Calculated properties

According to HSE06, Hf on Ta's site in B-Ta2O5 in C2/c (with the pure elements as reservoirs) (remark: a hybrid suits this metal reservoir poorly; not checked against measurements) has a formation energy with Fermi level in mid gap of -0.46 eV, a most stable charge with Fermi level in mid gap of -1 e, a formation energy with Fermi level at valence band top (charge +1) of 0.08 eV and a formation energy with Fermi level at valence band top (charge -1) of 1.92 eV.
According to PBEsol on HSE06 geometries, Zn on Ga's site next to Zn on Ga's site in InGaZnO4 in P2/m (Ga and Zn ordered in rows, charge -1, spin 1/2, about Cs symmetry, nucleus: Zn with 4 O at 1.96 to 2.04 Å, part of the defect, 2.04 Å from the atom with the most spin, mean of 2 alike) (remark: the isotropic part lacks core polarization) has an isotropic ⁶⁷Zn hyperfine coupling a of -11.7 MHz and an axial ⁶⁷Zn hyperfine coupling b (A∥ = a + 2b) of -1.15 MHz.
At the r²SCAN level, an In atom (bonded to 5 O; 3.58 Å from the defect) at an O vacancy holding two H (charge +2; as one H on metal and a hydroxyl; the missing O was bonded to 4 In; nearest metals In at 2.1 Å, In at 2.5 Å, In at 2.8 Å, In at 2.9 Å and In at 3.5 Å) in amorphous In2O3 (remark: such values missed their lab check, which had only other elements; a learned potential made the glass; the sign means little, as η is near 1) shows a quadrupole coupling C_Q of ¹¹⁵In of 164 MHz and a field-gradient asymmetry η of 0.90.
At the HSE06 level, an O atom (bonded to 2 Al at 1.77 to 1.90 Å and 1 Ga at 1.86 Å; 0.4 Å into the amorphous Al2O3 from the interface) in a stack of Al2O3 on InGaZn4O7 (both amorphous) (remark: one small model of the interface) shows an intrinsic-atomic-orbital (IAO) charge of O (ground state) of -0.86 e.
At the HSE06 on r2SCAN+rVV10 geometries level, Lu_Ga at the 180° (21-30) domain wall in wurtzite GaN (stepped IDB* (a kink each 2½ cells), propagating through movement of those kinks, net defect charge 0, one defect in each 87 Å² of wall) (remark: not checked against measurements) shows a binding energy to the wall (positive if they attract) of 0.100 eV and a size of its energy difference between the two domains of 0.000 eV.
At the r2SCAN ΔSCF on r2SCAN+rVV10 geometries level, a C atom (in a molecule with no bond to the surface; bonded to 3 H and O) of intact adsorbed MeOH on α-cristobalite SiO2(101) with 2.4 OSiMe3 and 2.4 OH per nm² (coverage 0.61 per nm²) (remark: its lab check passed, but had no case like this; one of several forms of this termination) shows a core-level C 1s binding energy (from the vacuum level of the adsorbate-free surface, calibrated to one measured line) of 291.25 eV.
According to r2SCAN ΔSCF on r2SCAN+rVV10 geometries, a Cl atom (in Cl2MoO2; bonded to Mo, and to Ru of the surface) of reacted MoO2Cl2 (split into Cl2MoO (on Al and Ru) and O (on Al and Ru)) on pristine RuAl (110) facet (adsorbed at a surface density of 1.00 × 10¹⁴ per cm²) (remark: not checked against measurements; other products may be lower) has a core-level Cl 2p3/2 binding-energy shift (relative to Cl bonded to Mo in gaseous MoO2Cl2, after adding the adsorbate-free surface's work function) of -3.03 eV, an initial-state part of the Cl 2p3/2 shift (relative to Cl bonded to Mo in gaseous MoO2Cl2, after adding the adsorbate-free surface's work function) of -0.30 eV and a final-state (screening) part of the Cl 2p3/2 shift (relative to Cl bonded to Mo in gaseous MoO2Cl2, after adding the adsorbate-free surface's work function) of -2.73 eV.
At the HISS level, B_Si in 4H-silicon carbide (h configuration on the Si sublattice, M(q = 0) = 1 μ_B, M(q = -1) = 0 μ_B) (remark: the carrier changes its orbital on the way; such barriers missed their lab check, and real ones can be far lower) shows a classical capture barrier from the configuration-coordinate curves (electron capture at charge 0) of 1.59 eV.
According to r²SCAN, an O atom (bonded to 2 In and 2 Zn; 3.33 Å from the defect) at an O vacancy (charge 0; the missing O was bonded to 2 In and 2 Zn; nearest metals In at 1.7 Å, In at 2.2 Å, Zn at 2.2 Å, Zn at 2.6 Å and In at 3.4 Å) in amorphous mixed oxide of indium, gallium and zinc in the atomic proportions 4:2:3 (remark: such values missed their lab check; a learned potential made the glass; the sign means little, as η is near 1) has a quadrupole coupling C_Q of ¹⁷O of -0.59 MHz and a field-gradient asymmetry η of 0.91.
At the r²SCAN level, Nb_Si in c-silicon (M_tot = 0 μ_B at q = +1, M_tot = 1 μ_B at q = 0) (remark: such energies were too low in their lab check) shows a vertical emission energy if radiative (electron capture at charge +1) of 0.29 eV and a vertical photoionization energy (hole release from charge +1) of 0.49 eV.
At the ωB97M-V//ωB97X-D3(BJ) level, electron-induced ion-pair dissociation of gaseous FNO2 into O⁻ and a weakly bound FNO⁺ complex (remark: not checked against measurements) shows a thermochemical threshold energy at 0 K of 13.25 eV.
At the rev-vdW-DF2 level, the reaction Ru(EtCp)2* → Ru(cyclo[C(CHCH3)CHCHCHCH])(EtCp)* + H* on Ru(0001) (remark: this method missed its lab check) shows an activation barrier from the adsorbed reactant of 0.39 eV and an energy of the transition state relative to the gas-phase reactant of -1.06 eV.
According to r2SCAN+rVV10 on r2SCAN geometries, an extra Ir atom in fluorosilicate glass (SiOF) with 7% F (charge +2, Fermi level at mid-gap, mean over cells' lowest sites) (remark: not checked against measurements; the glass is a bond-switching model) has a solution energy (against bulk Ir) of 7.88 eV and a solution energy (against a free Ir atom) of 0.30 eV.
At the r2SCAN+rVV10 level, the reaction Ru(tmm)(CO)3 → Ru(tmm)(CO)2* + CO (Ru(tmm)(CO)3 = tricarbonyl(trimethylenemethane)ruthenium) at a full inhibitor layer of trimethoxy(propyl)silane (bound by Si(nPr)(OMe)3 + H* → SiC5H13O2* + CH4O; 2.3 per nm²), less one molecule per cell, on hydroxylated ZrO2(-111) in the monoclinic phase, with 4.5 bridging OH/nm² (1.33 nm² supercell) shows a Bader charge of the reacting O atom at the transition state of -1.24 e, a Bader charge of the reacting Ru atom at the transition state of 0.86 e and a Bader charge of the reacting C atom at the transition state of 1.18 e.
At the ωB97M-V//PBE0-D3(BJ) in PySCF level, the gas-phase reaction MoCl5(OEt) → MoCl5 + OEt (remark: not checked against measurements; unsure, as CCSD(T) disagrees) shows a bond dissociation enthalpy at 298 K of 165.2 kJ/mol.
According to CCSD(T) with measured sublimation enthalpies, the reaction Rh(CH2CHCHCH2)Cp(g) + 18 H2O(g) → Rh(s) + 9 CO2(g) + 47/2 H2(g) has a reaction enthalpy at 298 K of 6.37 eV.
According to optB88-vdW//rev-vdW-DF2, the reaction Rh(acac)(CO)2* → Rh(CO)2* + acac* on Si-terminated MnP-type RhSi(011) (axes b < a < c) (acac: acetylacetonate) (remark: this method puts whole depositions too far uphill) has a reaction energy (each species adsorbed separately) of -0.85 eV.
At the harmonic transition-state theory on rev-vdW-DF2 level, the decomposition CH3O* → CH3* + O* over Al-terminated γ-TiAl(110) (remark: this method missed its lab check on barriers; the program warned about an electronic state; a lower minimum than the products' lies just after the saddle) shows a log10 of the backward rate constant in s⁻¹ (300 °C, per site at unit coverages) of -7.2.
According to PBEsol + Boltzmann transport, CaNi2Si2 in I4/mmm (remark: the same calculation in r2SCAN missed its lab check) has a phonon-limited resistivity at 673 K (along a) of 31.4 μΩ cm, a phonon-limited resistivity at 673 K (along c) of 28.5 μΩ cm and a phonon-limited resistivity at 673 K (averaged over directions) of 30.3 μΩ cm.
At the r²SCAN level, an O atom (bonded to 2 In and 2 Ga at 1.98 to 2.22 Å) in indium gallium oxide (amorphous, 1 In per 2 Ga) (quenched, defect-free, sample ID 2) (remark: such values missed their lab check; a learned potential made the glass) shows a quadrupole coupling C_Q of ¹⁷O of -1.92 MHz and a field-gradient asymmetry η of 0.49.
According to LDA, tetragonal (P42/nmc) ZrO2 with La on 3.12% of the cation sites and F on 1.56% of the anion sites (stress-free, one quasi-random Zr31LaO63F cell) (remark: the same calculation in r2SCAN+rVV10 missed its lab check) has an energy relative to the polar Pca21 phase of 10.2 meV per formula unit.
According to rev-vdW-DF2, the reaction SiH3N(CH3)2* → N(CH3)2* + SiH3* on Si-terminated C49-TiSi2(021) (axes a < c < b) (remark: the surface itself rearranges; the barrier may be too low, as DFT didn't follow the whole path) has a N-Si distance in the transition state (breaking bond) of 2.83 Å, a magnitude of the transition state's imaginary frequency (rigid slab) of 48 cm-1, a net Bader charge on the adsorbate in the transition state of -1.09 e and a zero-point correction to the forward barrier of -0.04 eV.
According to ωB97M-V//PBE0-D3(BJ), the gas-phase reaction HfCp(NMe2)3 + H2O → Hf(NMe2)3(OH) + CpH (remark: not checked against measurements; the barrier from the reactants' complex may be much higher) has an activation enthalpy at 298 K (one step, from separated reactants) of 71.7 kJ/mol, a Gibbs energy of activation at 298 K and 1 bar (one step, from separated reactants) of 117 kJ/mol, a Gibbs energy of activation at 500 K and 1 bar (one step, from separated reactants) of 149 kJ/mol and a Gibbs energy of activation at 700 K and 1 bar (one step, from separated reactants) of 180 kJ/mol.
At the RPBE//rev-vdW-DF2 level, CH3* + SiCl3* formation from SiCl3CH3* on the (210) plane of TiSi with a terminating Si layer (unit cell edges b < c < a) (remark: not checked against measurements) shows a reaction energy (each species adsorbed separately) of 0.09 eV.
At the LAK on r2SCAN geometries level, an In atom (bonded to 6 O; 3.51 Å from the defect) at an O vacancy (charge 0; the missing O was bonded to 2 In and 1 Ga; nearest metals Ga at 1.6 Å, In at 1.9 Å, In at 2.6 Å, In at 3.5 Å and In at 3.7 Å) in amorphous mixed oxide of indium, gallium and zinc in the atomic proportions 3:1:1 (remark: such values missed their lab check, which had only other elements; a learned potential made the glass; it may ionize in a larger cell) shows a quadrupole coupling C_Q of ¹¹⁵In of 169 MHz.
According to r2SCAN+rVV10 on r2SCAN geometries, cleavage through a sheet of Ag on Cu sites in the (111) plane of copper (Cu) in Fm-3m (Ag areal density 4.52 nm⁻², i.e. 1 per 4 in-plane primitive cells, uncharged cell, interlayer spacing 2.06 Å at the cut) (remark: the same calculation in r2SCAN missed its lab check) has a change in the relaxed work of separation per Ag atom (its segregation energy from the crystal to the new surface, negative if it embrittles) of -0.55 eV and a relative change in the relaxed work of separation (from the pure crystal's) of -10.8 %.
According to ωB97M-V/C-PCM//B3LYP-D4, the Ge–Ge bond-breaking reaction between water and GeH(SiH3)2-GeH3 (a cluster representing SiGe) under aqueous conditions (model with 3 extra explicit waters, reacting directly in pure water without forming an adduct) (remark: this method missed its lab check; ωB97M-V's barriers for Ge and SiGe are far above those from measured etch rates) has a Gibbs energy barrier at 25 °C (largest rise from the reactants or any minimum reached first) of 191.4 kJ/mol and a log10 of the Eyring rate per bond in s⁻¹ (25 °C, in pure water) of -20.7.
According to r2SCAN+rVV10, ZrO2 (polar orthorhombic, No. 29) doped with Ga on 12.5% of cation sites and F on 6.25% of anion sites (zero stress, single Zr28Ga4O60F4 SQS, homogeneous polarization switching via the tetragonal phase) (remark: this method missed its lab check; real films switch at far lower fields) has an intrinsic coercive field from the path's steepest slope (forward) of 8.1 MV/cm and an intrinsic coercive field from the path's steepest slope (backward) of 4.7 MV/cm.
According to RPBE//rev-vdW-DF2, the bond-breaking step MoF6* → MoF5* + F* on fluorine-precovered molybdenum (110), 7.1 F nm⁻² (surface cell area 1.12 nm²) (remark: the layer rearranges into a higher form than its reference, and a lower one may exist; an adsorbed state may be short-lived; no saddle, as the path falls straight to the products; further bonds break past the saddle) has an energy of the proposed path's top above the adsorbed reactant of 0.73 eV.
At the HISS level, Ta_Hf in ferroelectric orthorhombic hafnium oxide (M_tot = 0 μ_B at q = +1, M_tot = 1 μ_B at q = 0) (remark: such barriers missed their lab check, and real ones can be far lower) shows a classical capture barrier from the configuration-coordinate curves (electron capture at charge +1) of 0.18 eV and a Marcus capture barrier (electron capture at charge +1) of 0.15 eV.
According to transition-state theory on optB88-vdW//r2SCAN+rVV10, (cyclopentadienyl)tris(dimethylamido)hafnium adsorbed on a full inhibitor layer of methanesulfonic acid (bound by MeSO3H → CH3SO3* + ½ H2; 6.1 per nm²) on bare (110) face of tungsten (at a gas pressure of 10 Pa, in a 1.48 nm² simulation cell) (remark: not checked against measurements; with estimated vibrations) has a log10 of the equilibrium fractional coverage by the intact molecule, ignoring reactions (250 °C) of -6.3.
According to PBE0-D3(BJ), the gas-phase reaction Co(SiH3)(CO)4 → Co(SiH3)(CO)3 + CO (remark: this method missed its lab check) has a bond dissociation enthalpy at 298 K of 156.0 kJ/mol and a reaction entropy at 298 K and 1 bar of 158 J/(mol K).